Simulation summary

Within r²SCAN, Cs₄CdSbAs (No. 160) is found to have a net magnetic moment of 0.00 μB per atom.

Within r²SCAN, CaMnO(AsO4) (C2/c) is found to have a net magnetic moment of 0.00 μB per atom.

Within r2SCAN+rVV10, monoclinic tungsten(IV) oxide is found to have a net magnetic moment of 0.00 μB per atom.

Within r2SCAN+U, Mn₂MoO₆ (No. 41) is found to have a net magnetic moment of 0.00 μB per atom.

SrZrNSF (No. 59) was studied in r²SCAN, where its net magnetic moment equals 0.00 μB per atom.

Within r²SCAN, LaCo4Ru (P-6m2) is found to have a net magnetic moment of 1.38 μB per atom.

zinc orthosilicate (No. 91) was studied in r²SCAN, where its net magnetic moment equals 0.00 μB per atom.

LaYMgO₄ (No. 164) was studied in r²SCAN, where its net magnetic moment equals 0.00 μB per atom.

Ti₅Co₂AlC₅ (No. 123) was studied in PBEsol, where its net magnetic moment equals 0.00 μB per atom.

Sr₃Co₂O₅Br₂ (No. 5) was studied in r2SCAN+U+rVV10, where its net magnetic moment equals 0.00 μB per atom.

Sr₇Ni₂Pd₁₅ (No. 164) was studied in r²SCAN (remark: the magnetic order is undecided), where its net magnetic moment equals 0.00 μB per atom.

Within r2SCAN+rVV10, Hf₆AlP₂ (No. 15) is found to have a net magnetic moment of 0.00 μB per atom.

SmBiMn₂Si₂O₁₀ (No. 5) was studied in r²SCAN (remark: 4f moments left out), where its net magnetic moment equals 0.00 μB per atom.

Within r2SCAN+rVV10, ZrSnSiO₆ (No. 14) is found to have a net magnetic moment of 0.00 μB per atom.

Within r2SCAN+rVV10, Be₂AlNbN₄ (No. 121) is found to have a net magnetic moment of 0.00 μB per atom.

Al₂MoO₆ (No. 141) was studied in r²SCAN, where its net magnetic moment equals 0.00 μB per atom.